{"formula": "cubic LiCo2Si", "sg": "#225", "case": "(111) surface, non-spin-polarized", "xc": "r2SCAN", "surface energy γ [J m⁻²]": 2.28}
{"formula": "orthorhombic Ag2CuTaS4", "sg": "#31", "case": "(110) surface", "xc": "r2SCAN+rVV10", "surface energy γ [J m⁻²]": 0.32}
{"formula": "tetragonal Ca4MnGe", "sg": "#129", "case": "(001) surface", "xc": "r2SCAN", "surface energy γ [J m⁻²]": 0.44}
{"formula": "TiSnO4", "sg": "I-4m2", "case": "(112) surface", "xc": "r2SCAN", "surface energy γ [J m⁻²]": 1.23}
{"formula": "tetragonal Be2GeSiN4", "sg": "#115", "case": "(101) surface", "xc": "r2SCAN", "remark": "may be polar", "surface energy γ [J m⁻²]": 3.03}
{"formula": "triclinic KSbP2S6", "sg": "#1", "case": "(101) surface", "xc": "r2SCAN", "surface energy γ [J m⁻²]": 0.06}
{"formula": "monoclinic Al3BS6", "sg": "#4", "case": "(001) surface", "xc": "r2SCAN", "surface energy γ [J m⁻²]": 0.03}
{"formula": "orthorhombic zinc tin diphosphide (ZnSnP2)", "sg": "#33", "case": "(210) surface", "xc": "r2SCAN", "remark": "may be polar", "surface energy γ [J m⁻²]": 0.78}
{"formula": "tetragonal LaPt2Si2", "sg": "#139", "case": "(102) surface", "xc": "r2SCAN", "surface energy γ [J m⁻²]": 1.14}
{"formula": "tetragonal Cs8Pt", "sg": "#87", "case": "(310) surface", "xc": "r2SCAN", "surface energy γ [J m⁻²]": 0.07}
{"formula": "orthorhombic ordered SbTe0.5S2.5", "sg": "#63", "case": "(130) surface", "xc": "r2SCAN+rVV10", "remark": "perhaps lowered by a distortion", "surface energy γ [J m⁻²]": 0.16}
{"formula": "orthorhombic GaSbTe", "sg": "#62", "case": "(201) surface", "xc": "r2SCAN+rVV10", "remark": "may be polar", "surface energy γ [J m⁻²]": 0.53}
{"formula": "Sr4Sb2Se", "sg": "Pbam", "case": "(010) surface", "xc": "r2SCAN+rVV10", "remark": "may be polar", "surface energy γ [J m⁻²]": 0.74}
{"formula": "monoclinic Ni12B3P", "sg": "#6", "case": "(021) surface, non-spin-polarized", "xc": "PBEsol", "surface energy γ [J m⁻²]": 2.49}
{"formula": "tetragonal Li2Ti3Pd2CuIn3", "sg": "#119", "case": "(105) surface", "xc": "r2SCAN", "remark": "may be polar", "surface energy γ [J m⁻²]": 1.62}
{"formula": "orthorhombic scandium(III) oxide (Sc2O3)", "sg": "#38", "case": "(011) surface", "xc": "r2SCAN", "surface energy γ [J m⁻²]": 0.94}
{"formula": "wurtzite boron monoarsenide", "case": "(21-30) surface", "xc": "r2SCAN+rVV10", "surface energy γ [J m⁻²]": 1.54}
{"formula": "orthorhombic V2Mn5Co2Al3", "sg": "#71", "case": "(100) surface", "xc": "r2SCAN", "surface energy γ [J m⁻²]": 2.21}
{"formula": "hexagonal chromium dinitride (CrN2)", "sg": "#194", "case": "(0001) surface, non-spin-polarized", "xc": "r2SCAN", "remark": "may be polar", "surface energy γ [J m⁻²]": 2.91}
{"formula": "hexagonal Sc4SiB4S", "sg": "#187", "case": "(0001) surface", "xc": "r2SCAN", "surface energy γ [J m⁻²]": 1.65}
{"formula": "tetragonal NaZrSe2", "sg": "#141", "case": "(001) surface", "xc": "r2SCAN", "surface energy γ [J m⁻²]": 0.39}
{"formula": "tetragonal FePd4", "sg": "#87", "case": "(310) surface", "xc": "r2SCAN", "surface energy γ [J m⁻²]": 1.72}
{"formula": "orthorhombic Ti3SnO8", "sg": "#71", "case": "(010) surface", "xc": "r2SCAN+rVV10", "surface energy γ [J m⁻²]": 0.93}
{"formula": "rhombohedral Y4N3S", "sg": "#166", "case": "(01-15) surface", "xc": "r2SCAN+rVV10", "surface energy γ [J m⁻²]": 1.49}